At the rev-vdW-DF2 level, Cu(CH3N(CH3)CH2CH(CH2)O) adsorbed on Al-terminated θ-CuAl2(001) shows a r(Cu–N) within the adsorbate of 2.07 Å and a largest C-N bond length inside the adsorbate of 1.50 Å.